Simulation summary

Task: estimate the PBEsol result for a neutral He interstitial in Ba2Ti2O5 (space group P4/mmm) (36-atom cell).
Answer: DOS near E_F (about ±0.4 eV) 0.371 states/eV per atom